Within r2SCAN+rVV10, adsorbed CH₂ on a fluorinated α-Al₂O₃ (0001) surface carrying 15.3 bridging F atoms per nm² (undissociated, 0.73 molecules/nm²) (remark: at best metastable, as a reacted form is lower in r2SCAN+rVV10; a bond of the surface opens) is found to have a q_ads (Bader, net) of -0.07 e, an E_vac(after adsorption) − E_vac(before adsorption) of -0.29 eV and an absolute Hirshfeld spin moment of the adsorbate of 0.00 μ_B.
Within rev-vdW-DF2, a 4-layer stack of BN in Ab Bc Ab Ba stacking (stacking written from the bottom layer up, anion sites capitalized) (remark: not checked against measurements) is found to have an E_VBM − E_vac (top side) of -6.040 eV and a CBM vs. vacuum (top surface) of -1.739 eV.
Be substituting for Si in alpha-quartz SiO₂ (P3₂21, trigonal) (net magnetization 0 μB (q = 0), 1 μB (q = -1)) was studied in r²SCAN (remark: the spin is unsure), where its mass-weighted displacement ΔQ between charge states 0 and -1 equals 9.02 amu^½ Å and its maximum ionic displacement between the 0 and -1 charge states equals 1.01 angstrom.
Within rev-vdW-DF2, SiCl₂ on Si-precovered Mo(110) (14.3 Si/nm²) (surface cell area 1.12 nm²) (remark: the surface itself rearranges; the layer rearranges into a higher form than its reference, and a lower one may exist) is found to have a d_min(Si_ads-Si_surf) of 2.37 angstrom and a Cl–Si bond length in the adsorbate of 2.09 angstrom.
Within r²SCAN, an O atom (bonded to 1 In and 2 Ga; 3.97 Å from the defect) (the lower in coupling of 2 such) at interstitial H (charge +1; as a hydroxyl; nearest metals Zn at 2.3 Å, Zn at 2.4 Å, In at 2.5 Å, Ga at 2.7 Å and Ga at 3.4 Å) in low-density a-InGaZnO₄ model with ρ = 5.53 g·cm⁻³ (remark: such values missed their lab check; a learned potential made the glass) is found to have an oxygen-17 quadrupolar coupling C_Q of 5.45 MHz and a quadrupole asymmetry parameter η of 0.23.
the gas-phase dissociative ionization e⁻ + Ni(C2Me2)(CO)3 → Ni(CO)3 + MeC≡CMe⁺ + 2 e⁻ (C2Me2: 2-butyne) was studied in ωB97M-V//ωB97X-D3(BJ) (remark: not checked against measurements; the double hybrid and the other functionals disagree), where its thermochemical threshold at 0 K equals 9.75 eV.
N substituting for O in monoclinic ZrO₂ (threefold-coordinated O site, -1 charge state, free-carrier scattering neglected, defect concentration 1×10²⁰ cm⁻³, lattice parameters a < b < c) was studied in r2SCAN + T-matrix and Boltzmann transport (remark: this method missed its lab check on dopants that give free carriers; the defect's scattering is probably a little low; the host's anharmonic force constants fit less well than usual), where its κ_ph (∥ a, 300 K) equals 10.4 W/m·K, its κ_L along b at room temperature equals 12.1 W/m·K and its phonon thermal conductivity normal to the (001) plane at room temperature equals 9.19 W/m·K.
the aqueous equilibrium [Mn(NH2OH)(H2O)5]²⁺ + NH2OH ⇌ [Mn(NH2OH)2(H2O)4]²⁺ + H2O (ligand, in any protonation state: hydroxylamine) was studied in ωB97M-V/SMD//B3LYP-D4 with no outer waters (remark: this method missed its lab check; the method's mean absolute error on like measurements is 8.1 log units), where its log stability constant (log₁₀ K) at 25 °C equals 1.6 and its standard Gibbs free energy of reaction at 25 °C equals -8.9 kJ mol⁻¹.
Rh at an interstitial site in baddeleyite-type HfO₂ (charge -1, atom: Hf with 7 O at 2.10 to 2.30 Å and 1 Rh at 2.71 Å, 2.7 Å from the defect) was studied in r2SCAN ΔSCF (remark: such values missed their lab check, which had only other elements; the frozen core may make Hf's shifts 10 to 20% too large), where its change in hafnium 4f binding energy from its perfect-crystal value equals -0.80 eV, its initial-state contribution to the Hf 4f core-level shift relative to the perfect crystal equals -0.43 eV and its ΔE_B(Hf 4f) due to final-state effects (vs. the pristine host) equals -0.37 eV.
Within ωB97M-V//ωB97X-D3(BJ), the reaction Sn(SH)(g) + e⁻ → Sn⁺(g) + SH(g) + 2e⁻ (remark: not checked against measurements) is found to have a thermochemical threshold at 0 K of 10.01 eV.
The reaction Ta(NMe2)5 → Ta(NMe2)4* + NMe2* (Ta(NMe2)5 = pentakis(dimethylamido)tantalum) at a full inhibitor layer of aniline (bound by aniline → C6H6N* + ½ H2; 1.9 per nm²) on bare (0001) face of ruthenium (1.57 nm² supercell) was studied in r2SCAN+rVV10 (remark: not checked against measurements; a product has no bond to the surface, and might desorb), where its reaction energy before product desorption, relative to the separated reactants equals -0.59 eV.
a single Ag adatom on bare AlN(10-10) (unreacted with the surface) was studied in HSE06+D3(BJ)//r2SCAN+rVV10 (remark: the same calculation in r2SCAN+rVV10 missed its lab check), where its energy released on adsorbing a free atom from vacuum (positive if exothermic) equals 1.57 eV.
the gas-phase activation of NH₃ by Rh(Me-amd)(CO)₂ to give the oxidative addition product RhH(Me-amd)(NH₂)(CO)₂ (Me-amd: N,N'-dimethylacetamidinate) was studied in r2SCAN-D4//ωB97X-D3(BJ) (remark: the same calculation in ωB97M-V missed its lab check on transition metals' reaction enthalpies; a species has a lower, rearranged form), where its enthalpy of reaction at 298 K equals 87.8 kJ mol⁻¹.
Within LDA, Sr₃Ti₂O₇ in the Ruddlesden-Popper structure with 1 substitutional Pb on the Sr sublattice per 2-formula-unit cell (stress-free, space group P1, the ideal Ruddlesden-Popper cell's axes a ≤ b) (remark: not checked against measurements; the cell is polar, so this may be a frozen ferroelectric's response; includes local shifts around the defects) is found to have a polarization estimated from nominal ionic charges of 6.3 μC/cm2.
Within ωB97M-V//r2SCAN+rVV10, the reaction O-H* + HfCpCl3 → O-Hf(C5H5)Cl2* + HCl (HfCpCl3 = trichloro(cyclopentadienyl)hafnium) on β-phase Si₃N₄(0001) covered by 6.0 OH and 6.0 NH per nm² (1.50 nm² supercell) (remark: r2SCAN+rVV10 missed its lab check on barriers; the slab has a lower form) is found to have an apparent activation energy relative to the separated reactants of -0.16 eV.
Within LAK on r2SCAN geometries, β-phase Ga₂O₃ (C2/m) at a doping level of 3.2×10²¹ cm⁻³ (Tl substituting for 8.33% of the Ga atoms) (neutral dopant in a periodic supercell, site coordinated by 6 O, undoped r2SCAN lattice parameters, C_s site symmetry, without SOC) (remark: not checked against measurements) is found to have a mean energy of the Tl s level in the conduction band (above the valence band edge) of 4.60 eV, a bottom of the Tl s level in the conduction band (above the valence band edge) of 4.03 eV, a top of the Tl s level in the conduction band (above the valence band edge) of 4.90 eV, a filling of the Tl s level in the conduction band of 0.0 % and a share on Tl of the Tl s level in the conduction band of 39 %.
the gas-phase dissociation AlFI2⁻ → AlI2 + F⁻ was studied in ωB97M-V//ωB97X-D3(BJ) (remark: not checked against measurements), where its energy of dissociation at 0 K equals 4.60 eV.
Within DD-r2SCAN, substitutional Au in Si (energetically preferred configuration in each charge state) (remark: the spin is unsure) is found to have a V_rel (q = 0) of 2.3 Å^3, a (dE_f/dε_∥)_min over orientations, (001) biaxial strain, tension positive, q = 0 of -139 meV/%, a maximum dE_f/dε over defect orientations for biaxial tensile strain in the (001) plane, charge state 0 of 42 meV/%, a strain derivative of the defect formation energy for uniaxial stress along [110] (tensile strain positive), charge state 0, minimum over defect orientations of -110 meV/% and a maximum ∂E_form/∂ε over orientations, uniaxial tension along [110] with lateral relaxation, charge state 0 of 20 meV/%.
Within optB88-vdW//rev-vdW-DF2, BH₃* + Cl* → BH₂* + HCl* on Rh(111) (6.0 Cl/nm² precoverage) (surface cell area 1.01 nm²) (remark: the same calculation in rev-vdW-DF2 missed its lab check on clean surfaces' barriers; the barrier may be too high, as the path starts above the reactants' lowest state; the layer rearranges into a higher form than its reference, and a lower one may exist; only an estimate, as no saddle converged; the clean surface's value is doubtful) is found to have a transition-state destabilisation relative to the clean surface, both energies referenced to the gas (positive = less stable) of 0.75 eV.
the P21/c monoclinic phase of ZrO₂ with Sm dopants at 6.25% of cation sites and charge-neutralizing O vacancies at 1.56% of sites (relaxed lattice parameters and positions (zero stress), one Zr₃₀Sm₂O₆₃ SQS, no configurational averaging) was studied in LDA (remark: not checked against measurements), where its energy difference from the polar Pca2_1 phase, E − E(Pca2_1) equals -23.4 meV per formula unit.
A Si atom (bonded to 3 O at 1.60 to 1.62 Å and 1 Cl at 2.03 Å; bonded to the added Cl; 3.2 Å into the amorphous SiO2 from the interface) at a Si dangling bond (backed by three O) with added Cl (charge 0; 2.9 Å into the amorphous SiO2 from the interface) in a stack of Si(001)–SiO₂ interface was studied in HSE (remark: one small model of the interface), where its IAO atomic charge of silicon in the electronic ground state equals 1.67 e.
Within HSE, an N dangling bond (backed by two Si) near the interface of Si₃N₄ on Si(001) (1.6 Å into the amorphous Si3N4 from interface 1, total charge +1, reaction: among the atoms of N-H + H on an anion, a step that breaks Si-Si, N-H and N-H and forms Si-N, Si-H and N-H) (remark: one path at one site in one model; not checked against measurements) is found to have an energy change of the reaction (products minus reactants) of -0.50 eV.
Hf₀.₅Zr₀.₅O₂, tetragonal, S.G. P42/nmc, N on 9.38% of anion sites, compensating O vacancies on 4.69% of O sites (relaxed lattice parameters and positions (zero stress), one Hf₁₆Zr₁₆O₅₅N₆ SQS, no configurational averaging) was studied in HSE06 on r2SCAN+rVV10 geometries (remark: the same calculation in r2SCAN+rVV10 missed its lab check; a more distorted form of the stress-free polar phase is lower), where its energy difference from the polar Pca2_1 phase, E − E(Pca2_1) equals -46.0 meV per formula unit.